When an isolated slab of 8 cation layers cleaved from bulk α-Al2O3 (corundum, R-3c) along the (01-12) plane (hkl relative to a 4.8 Å × 4.8 Å × 13.0 Å cell, unpassivated) is calculated with r²SCAN+rVV10 (remark: not checked against measurements), the average bond length of 3-fold coordinated surface O is 1.84 angstrom, the average Bader charge of 3-fold coordinated surface O is -1.65 e, the average bond length of 4-fold coordinated surface O is 1.93 angstrom and the average Bader charge of 4-fold coordinated surface O is -1.68 e.

We ran r²SCAN+rVV10 on a free-standing (100) film of 6 cation layers cut from β (C2/m) Ga2O3 (indexed on a 12.2 × 3.0 × 5.8 Å cell, 2×1 cell, with 2 H2O taken up on each face per 35 Å² cell) (remark: not checked against measurements; sensitive to the arrangement of H) and found that its average metal–oxygen bond distance for O bonded to 3 cations on the side with the lower vacuum level is 1.96 angstrom, its average Bader charge of 3-fold cation-coordinated oxygen at the lower-vacuum-level surface is -1.30 e, its ⟨d(H2O–cation)⟩ for H2O bound to 1 cation (lower-vacuum-level surface) is 2.22 angstrom and its average H2O Bader charge on the termination with the lower vacuum level (species bound to 1 cation) is 0.03 e.

We ran r²SCAN+rVV10 on a free-standing Hf0.5Zr0.5O2 slab (parent phase: monoclinic P21/c, orientation: (-111), cation layers: 5) (alternating Hf/Zr layers, 2 substitution(s) of 2 F for one O per 44 Å² cell on each side) (remark: not checked against measurements) and found that its average metal–oxygen bond distance for O bonded to 3 cations on the side with the lower vacuum level is 2.09 angstrom, its average Bader charge of 3-fold cation-coordinated oxygen at the lower-vacuum-level surface is -1.29 e, its average metal–oxygen bond distance for O bonded to 4 cations on the side with the lower vacuum level is 2.19 angstrom and its average Bader charge of 4-fold cation-coordinated oxygen at the lower-vacuum-level surface is -1.34 e.

When a free-standing HfO2 slab (parent phase: monoclinic P21/c, orientation: (111), cation layers: 5) (surface loading of 3 H2O for every 49 Å² of each face) is calculated with r²SCAN+rVV10 (remark: not checked against measurements), the average bond length of 3-fold coordinated surface O is 2.11 angstrom, the average Bader charge of 3-fold coordinated surface O is -1.31 e, the average bond length of 4-fold coordinated surface O is 2.17 angstrom, the average Bader charge of 4-fold coordinated surface O is -1.35 e, the average M–OH bond length for surface OH coordinated to 1 cation is 2.09 angstrom and the average Bader charge of surface OH bonded to 1 cation is -0.68 e.